{"formula": "trigonal La2PI2", "sg": "P-3m1", "case": "2D form, 2-layer", "xc": "PBE+D3", "density of states within about 0.2 eV of the Fermi level [states/eV per atom]": 0.359}
{"formula": "GaAl2Sb3", "case": "thin film exposing the (11-20) face, approx. thickness: 9 Å, orientation: {110} (parent cubic basis), substitution: P for outermost Sb", "xc": "PBEsol", "electron affinity [eV]": 4.44}
{"formula": "InAlPAs", "sg": "Pmn21", "xc": "SevenNet-0 (machine-learned potential)", "bulk modulus [GPa]": 63}
{"formula": "Ti2GaC MAX phase", "sg": "P63/mmc", "case": "Cd(Ga), on 1 of 8 sublattice sites", "xc": "PBEsol", "density of states within about 0.4 eV of the Fermi level [states/eV per atom]": 0.429}
{"formula": "tetragonal CsMnP(100)", "sg": "P4/nmm", "case": "9.5 Å slab", "xc": "PBEsol", "mean distance to the nearest neighbour [Å]": 2.616, "distance between the film's outermost nuclei [Å]": 8.857, "shortest distance between two atoms [Å]": 2.175}
{"formula": "trigonal AlBNP", "sg": "P3m1", "case": "Zn(Al), on 1 of 9 sublattice sites", "xc": "PBE+D3(BJ)", "largest spin moment on one atom [μB]": 0.166}
{"formula": "rhombohedral ordered In0.6Al0.4As", "sg": "R3m", "case": "V(Al)× (site 2 of 2), 40-atom cell, chemical potentials of the pure elements", "xc": "PBEsol", "formation energy [eV]": 3.17}
{"formula": "monoclinic ordered SrHf0.5Zr0.5O3(001)", "sg": "P21/c", "case": "8.8 Å slab", "xc": "HSE06@PBE", "calculated smallest direct gap [eV]": 5.103}
{"formula": "rhombohedral ordered In0.4Ga0.6P(11-20)", "sg": "R3m", "case": "4.0 Å slab", "xc": "PBEsol", "ionization energy [eV]": 5.53}
{"formula": "cubic TiGa3", "sg": "Pm-3m", "case": "Ti(Ga)×, gallium-rich, 32 atoms/cell", "xc": "SevenNet-0 (machine-learned potential)", "formation energy [eV]": 1.31}
{"formula": "triclinic TiTa2NbC4", "sg": "P-1", "xc": "LAK", "density of states within about 0.4 eV of the Fermi level [states/eV per atom]": 0.301}
{"formula": "Co4HfZrSi4", "sg": "C2/m", "case": "(010) surface, 3.7 Å film", "xc": "RPBE", "density of states within about 0.2 eV of the Fermi level [states/eV per atom]": 0.919}
{"formula": "trigonal MgCdZnTe3(11-20)", "sg": "P3m1", "case": "9.1 Å slab", "xc": "PBEsol+D3", "remark": "doubtful: it includes the strain energy of another functional's geometry", "surface energy [J/m²]": 0.47}
{"formula": "cubic CuGaAl4O8", "sg": "F-43m", "case": "Ge(Al), on 1 of 8 sublattice sites", "xc": "r2SCAN", "density of states within about 0.4 eV of the Fermi level [states/eV per atom]": 0.065}
{"formula": "2H-SiC", "sg": "P63mc", "case": "Al substituting for Si, under -0.5% of biaxial strain in the (0001) plane, 25% Al", "xc": "HSE06", "remark": "doubtful: the cells may be in different spin or electronic states, so their differences needn't come from the stated change", "calculated widest gap near the Fermi level [eV]": 1.571, "measured": "undoped SiC (2H, P63mc): band gap = 3.2 eV"}
{"formula": "gamma''-FeN(110)", "case": "9.0 Å slab", "xc": "WC", "density of states within about 0.2 eV of the Fermi level [states/eV per atom]": 0.646}
{"formula": "monoclinic Bi3SbTe6", "sg": "Cm", "case": "2D form, 2-layer", "xc": "HSE06+D3(BJ)", "calculated smallest direct gap [eV]": 0.815}
{"formula": "rhombohedral ordered Sn0.25Ge0.75", "sg": "R3m", "case": "As(Ge) (next to 1 Ge and 3 Sn), on 1 of 21 sublattice sites", "xc": "PBE+D3(BJ)", "remark": "doubtful", "density of states within about 0.4 eV of the Fermi level [states/eV per atom]": 0.138}
{"formula": "monoclinic ordered Sc0.6In0.2Ga0.2N", "sg": "Cm", "xc": "SevenNet-0 (machine-learned potential)", "formation energy [eV per atom]": -1.14}
{"formula": "Li2TaNbO6", "sg": "R3", "case": "neutral Li vacancy (site 1 of 2), 40-atom cell", "xc": "PBEsol", "net spin moment of the cell [μB]": 1, "largest spin moment on one atom [μB]": 0.132}
{"formula": "Hf3ZrSe5S3", "case": "sheet", "xc": "rev-vdW-DF2", "electron effective mass [electron masses]": 0.32}
{"formula": "monoclinic SnPtS4", "sg": "P2/m", "case": "2D form, 2-layer", "xc": "PBE+D3(BJ)", "cleavage energy [J/m²]": 0.44}
{"formula": "trigonal TiNbAlC", "sg": "P-3m1", "case": "Al(i)×, periodic cell with 32 atoms", "xc": "LDA", "largest shift of a host atom [Å]": 0.867}
{"formula": "CoNiSi2", "case": "thin film exposing the (010) face, ca. 12 Å thick, in the ordered crystal's own setting", "xc": "PBE", "work function [eV]": 4.17}